DFT results

crystal; space group; system; functional; remark; maximum zone-center phonon frequency (no LO-TO splitting) [cm-1]
ScInW2O8; P-3m1, trigonal; -; PET-OMat-S (machine-learned potential); without LO-TO splitting; 955
Mg2Sn3; R-3m, rhombohedral; -; DFT-HSE06; without LO-TO splitting; 247
BiAlF6; R-3; at 12 GPa; DFT-HSE06; without LO-TO splitting; 626
KMnTe2; I-4m2, tetragonal; -; DFT-r2SCAN; "doubtful: it relaxed to a cell whose proportions differ from the given one's by over 8%; without LO-TO splitting"; 215